Simulation summary

Within r²SCAN+rVV10, Fr2RbAmCl6 [Fm-3m] is found to have an Am magnetic moment of 5.71 Bohr magnetons.

Ni4Rh4Ga [I4/mmm] was studied in r2SCAN, where its Ni magnetic moment equals 0.68 Bohr magnetons and its Rh magnetic moment equals 0.48 Bohr magnetons.

Within r²SCAN+rVV10, Ac2MgNpS6 [P21/c] is found to have a Np magnetic moment of 2.90 Bohr magnetons.

Within r²SCAN+U, Rb2PuSi3O9 [P6_3/m] is found to have a Pu magnetic moment of 3.57 Bohr magnetons.

YNi4Pd [F-43m] was studied in r2SCAN, where its Y magnetic moment equals -0.06 Bohr magnetons, its Ni magnetic moment equals 0.54 Bohr magnetons and its Pd magnetic moment equals 0.08 Bohr magnetons.

Within r²SCAN+rVV10, C2H14Cl2CuN10O14 [P-1] is found to have a Cu magnetic moment of 0.66 Bohr magnetons.

CrUS3 [Pnma] was studied in r2SCAN, where its Cr magnetic moment equals 3.13 Bohr magnetons and its U magnetic moment equals 2.28 Bohr magnetons.

Sr2AgZnF8 [P-1] was studied in r2SCAN, where its Ag magnetic moment equals 0.58 Bohr magnetons.